compound, case, method, remark, core-level Zr 3d5/2 binding-energy shift (relative to the substrate's own line) [eV]
bare monoclinic ZrO2(001), "surface Zr atom (bonded to 6 O; 0.9 Å below the adsorbate-free surface's top heavy atom) beside reacted SiMe3Cl (split into C3H9Si (on O) and Cl (on Zr)), coverage 0.93 per nm²", HSE06 ΔSCF on r2SCAN+rVV10 geometries, "its lab check passed, but had no case like this; the surface is metastable, as it has a lower form; other products may be lower; less sure for a transition metal in a compound", 0.01